DFT results

compound & symmetry & case & functional & remark & result & lab value \\
\hline
Zn2SeTe & P3m1 & I_Se defect (site 2 of 3), 1/9 substitution & DFT-PBE & - & cell length a 4.262 Å; c 20.89 Å; doped-site bond distance d_avg, averaged over the 4 nearest neighbours 2.929 Å; relative change in volume per atom 3.137 % & - \\
Zn3S2Se & P3m1 & As substituting for S (site 2 of 2), 1 in 8 & HSE03 & - & calculated maximum bandgap in the neighbourhood of the Fermi energy 2.257 eV; calculated HOMO-LUMO energy gap ΔEHL 0.000 eV & - \\
WMo & Pmm2 & - & DFT-PBEsol & - & cell length a 4.444 Å; b-axis length 4.446 Å; c 6.280 Å; ρ 14.98 g/cm^3; average nearest-neighbor distance 2.719 Å; smallest interatomic separation 2.718 Å & - \\
WO3 & P4/nmm & neutral O vacancy (next to 1 W), 32-atom cell, O-rich & DFT-PBEsol & - & E_f 3.87 eV & - \\
Y2In2Ga3AlN8 & Pm & - & DFT-PBE & - & average bond length from In to its 4 closest atoms 2.180 Å; average bond length from Y to its 4 closest atoms 2.206 Å & - \\
PdPtSTe & R3m & two-dimensional crystal, 3-layer & rev-vdW-DF2 & - & calculated Eg 0.00 eV & - \\
Cu2GaAlO4 & P-3m1 & Cd substituting for Ga, 1 in 4 & MACE-MPA-0 (machine-learned potential) & - & energy of substitution 3.61 eV & - \\
SiGe(11-20) slab & R-3m & H-capped slab of thickness 7.9 Å & DFT-PBEsol & doubtful: it includes the strain energy of another functional's geometry & E_surf with the bulk solid and H2 molecules as reference states 0.260 J/m2 & - \\
SnSi5Ge6 & Cm & - & DFT-PBEsol & - & calculated maximum bandgap in the neighbourhood of the Fermi energy 0.275 eV; calculated HOMO-LUMO energy gap ΔEHL 0.275 eV & - \\
ZnTe & F-43m & Al substituting for Zn, 1 in 16 & DFT-PBE & - & calculated maximum bandgap in the neighbourhood of the Fermi energy 1.061 eV; calculated HOMO-LUMO energy gap ΔEHL 0.000 eV & undoped ZnTe (F-43m): band gap 2.2 eV (approximate) \\
sinoite (Si2N2O) & - & Sb_Si defect, 1/12 substitution & BLYP & doubtful: it includes the strain energy of another functional's geometry & energy of substitution 6.78 eV & - \\
cubic Sc2O3 & Ia-3 & neutral Sc interstitial, 40-atom cell & DFT-r2SCAN & - & highest spin moment of any atom 0.173 μB & - \\